Calculated properties

Compound & Symmetry & Case & experiment & Theory & Theoretical electronic band gap [eV] \\
\hline
Ir6 Mg5 Ti1 & Immm & - & - & HSE06 & 0.00 \\
hexagonal lanthanum(III) oxide(101̄1) & P3̄m1 & 5.9 Å film & bulk La2O3 (P-3m1): band gap 5.7 eV & HSE06 & 2.72 \\
Y2GaSnGe & Cm & - & - & optPBE-vdW & 0.00 \\
Ba1 Cu2 In1(112̄0) & R3̄m & 9.0 Å film & - & HSE06 & 0.00 \\
Ag2 La1 Pd5(100) & I4/mmm & 4.2 Å film & - & AM05 & 0.00 \\
Fe1 Hf3 Mn2(101) & P4/mmm & 11.8 Å film & - & vdW-DF2 & 0.00 \\
Ga1 Nb1 Pd1 & I4mm & - & - & optB86b-vdW & 0.00 \\
Al2 In1 Zr1 & I4̄m2 & - & - & HSE06 & 0.00 \\
ordered BaSe₀.₅Te₀.₅(010) & Pmmn & 10.2 Å film & - & HSEsol & 2.38 \\
Ba4N2BrI & C2/m & - & - & HSE06 & 1.99 \\
As1 Ga2 In2 N3 & R3m & - & - & r2SCAN & 0.00 \\
Ba2 Br2 C1 N2 & C2/m & - & - & PBEsol & 3.89 \\
Nb1 W3 & Immm & - & - & HSE06 & 0.00 \\
Pt1 Ta5(110) & C2/m & 6.3 Å film & - & r2SCAN+SOC & 0.00 \\
LaTaO4 & P2/c & - & - & r2SCAN & 4.40 \\
RbICl6 & R-3m & - & - & DD-RSH-CAM & 3.91 \\